Computed values

compound & space group & case & method & remark & E$_f$ [eV atom⁻¹] \\
\hline
Hf$_5$Co$_4$Zn & #123 & - & r2SCAN & doubtful & -0.38 \\
ordered BaSe$_{0.8}$Te$_{0.2}$ & #87 & - & LAK & doubtful: it includes the strain energy of another functional's geometry & -2.24 \\
ScNbRuRh & #216 & - & r2SCAN & - & -0.60 \\
CaGe2As2 & R-3m & sheet, 1 layer & HSE06 & doubtful: it includes the strain energy of another functional's geometry & -0.37 \\
ScRhCoIn & #216 & - & HSE06 & doubtful: it includes the strain energy of another functional's geometry & -0.57 \\
Ti$_3$IrO & #63 & - & PBEsol & - & -1.54 \\
RuBiPb & #43 & - & r2SCAN+rVV10+SOC & - & 0.22 \\
Sn3S4Se2 & C2/m & - & SevenNet-l3i5+D3(BJ) (machine-learned potential) & - & -0.48 \\
Mg$_2$Y$_3$In & #164 & - & PET-MAD-S 1.6 (machine-learned potential) & - & -0.34 \\
WAlO$_4$ & #12 & - & HSE06 & - & -2.52 \\
Au$_2$CuSn$_3$ & #63 & - & r2SCAN+SOC & doubtful: it includes the strain energy of another functional's geometry & -0.07 \\
MgGa2Te4 & R-3m & - & PET-OMAD-S (machine-learned potential) & doubtful: it includes the strain energy of another functional's geometry & -0.42 \\
TiNb$_2$Ru$_3$ & #123 & - & PBEsol & - & -0.37 \\
CaYAgS3 & P21/m & - & r2SCAN & - & -1.82 \\
Zr5NiZn4 & P4/mmm & - & LDA & doubtful: it includes the strain energy of another functional's geometry & -0.29 \\
VW3 & Fm-3m & - & PBEsol & - & -0.09 \\
CaCu$_3$Si$_2$Ge$_2$O$_{12}$ & #12 & - & r2SCAN+rVV10 & - & -2.01 \\
ordered Sn$_{0.5}$Si$_{0.5}$O$_2$ & #65 & - & PBEsol+D3(BJ) & doubtful: it includes the strain energy of another functional's geometry & -2.26 \\
Co$_6$Al$_5$Ge & #65 & - & r2SCAN & doubtful & -0.46 \\
In$_3$GaAl$_2$P$_6$ & #8 & - & LDA & doubtful: it includes the strain energy of another functional's geometry & -0.37 \\
Sc$_5$Al$_3$Ir$_4$Co$_2$Ni$_2$ & #6 & - & PBEsol & - & -0.75 \\
Zr2Pt2S3Se5 & Pm & - & r2SCAN+rVV10 & - & -1.05 \\
ZrGe$_5$N$_8$ & #82 & - & PET-MAD-S 1.6 (machine-learned potential) & - & -0.31 \\
W2AlGe3 & Amm2 & - & PBEsol & - & -0.08 \\